Formula  Space group  Case  Theory  Result
Sn₃Ge₃Si₆N₁₆  P1, No. 1  -2.25% biaxial strain in the (010) plane  r²SCAN  strain energy 15.44 meV atom⁻¹; avg. in-plane stress (+ = tension) -8.815 GPa
CuCa₂O₂Br₂  -  free-standing 2D crystal, +0.8% biaxial strain in its plane  PET-OMAD-S (machine-learned potential)  strain energy 1.456 meV atom⁻¹; average in-plane stress (tensile positive) 1.369 N/m